Calculated properties

formula  space group  theory  remark  Pugh's ductility index (B/G)  compressional wave velocity [km s⁻¹]  shear sound velocity [km s⁻¹]  average sound speed v_avg [km s⁻¹]  Debye temp. [K]  minimum lattice thermal conductivity [W/m-K]
La2Au3Al4Si2  Cmmm  DFT (r2SCAN)  metallic, and in good metals electrons carry most of the heat  1.94  4.80  2.65  2.96  323  0.76
AuBiPd3  P2_1/m  DFT (r2SCAN)  metallic, and in good metals electrons carry most of the heat  5.11  3.56  1.40  1.59  183  0.53
Rb2AuO2  I4/mmm  r²SCAN+rVV10  -  2.43  2.94  1.51  1.70  177  0.41
B2Co5Ta3  P4/mbm  DFT (r2SCAN)  metallic, and in good metals electrons carry most of the heat  1.86  6.00  3.36  3.74  493  1.4
Ca3GaAs3  P63/m  r²SCAN+rVV10  -  1.74  4.61  2.63  2.92  288  0.60
AlO5SrTa  C2/c  DFT (r2SCAN)  -  2.02  6.03  3.29  3.67  461  1.3
Ga2NiPd6  Fmmm  DFT (r2SCAN)  metallic, and in good metals electrons carry most of the heat  3.12  4.72  2.24  2.52  309  0.87
NiPt4V  Cmmm  DFT (r2SCAN)  metallic, and in good metals electrons carry most of the heat  2.71  4.63  2.30  2.58  318  0.88
Zr2O3  Pnma  DFT (r2SCAN)  -  1.64  7.75  4.49  4.98  664  1.9
ordered Hf2Sn0.5Si0.5  P4/mcc  DFT (r2SCAN)  metallic, and in good metals electrons carry most of the heat  1.52  4.62  2.74  3.03  331  0.76
Sr2Au3InAl4  P-4m2  DFT (r2SCAN)  metallic, and in good metals electrons carry most of the heat  2.29  4.01  2.10  2.35  250  0.58
ordered W0.75Mo0.25Fe2  P3m1  DFT (r2SCAN)  metallic, and in good metals electrons carry most of the heat  1.88  5.66  3.16  3.51  446  1.2
Mg5Pt4Sn  P4/mmm  DFT (r2SCAN)  metallic, and in good metals electrons carry most of the heat  3.19  3.75  1.76  1.98  230  0.61
Sr3Si4  Immm  DFT (r2SCAN)  metallic, and in good metals electrons carry most of the heat  1.42  5.41  3.26  3.60  365  0.77
AlCuPtZr  F-43m  DFT (r2SCAN)  metallic, and in good metals electrons carry most of the heat  5.54  4.59  1.75  1.99  235  0.71
Al3Ta3Ti2  Pmmm  DFT (r2SCAN)  metallic, and in good metals electrons carry most of the heat  2.27  5.17  2.72  3.04  355  0.90
BiSnF5  Cm  DFT (r2SCAN)  -  1.85  2.60  1.46  1.62  194  0.49
Mo2CrIr5  Amm2  DFT (r2SCAN)  metallic, and in good metals electrons carry most of the heat  1.72  5.67  3.24  3.60  443  1.2
CuPdSr6  R-3  DFT (r2SCAN)  metallic, and in good metals electrons carry most of the heat  1.70  3.04  1.75  1.94  163  0.29
CaMgPdGe2  I-4m2  DFT (r2SCAN)  metallic, and in good metals electrons carry most of the heat  1.74  5.05  2.88  3.20  354  0.83
HfN4Ti2  Cmcm  DFT (r2SCAN)  metallic, and in good metals electrons carry most of the heat  1.57  8.03  4.71  5.22  715  2.1
Mn2SiTa  Fm-3m  DFT (r2SCAN)  metallic, and in good metals electrons carry most of the heat  2.00  6.34  3.47  3.87  498  1.4
GeRb2S3  C2/m  r²SCAN+rVV10  -  2.83  3.07  1.50  1.69  162  0.35
ZrTiSbAs  P-6m2  DFT (r2SCAN)  metallic, and in good metals electrons carry most of the heat  1.72  5.45  3.12  3.46  375  0.86